{"formula": "H-passivated Si(100)-2×1 (one H on every dimer atom) after H-to-F exchange at an areal density of 3.4 nm⁻²", "case": "recoil ejection of SiF from the surface, T = 0 K, supercell area 1.18 nm², outward normal recoil of the whole SiF species, with its Si atom 1.51 Å deeper than the topmost atom and 3 Si–Si bonds to the surface", "xc": "r2SCAN meta-GGA", "remark": "Bader's method divides the host's own bonds unreliably", "pre-kick Bader charge of the kicked Si [e]": 0.78, "mean partial charge from Bader analysis on the silicon attached to it before momentum transfer [e]": 0.20}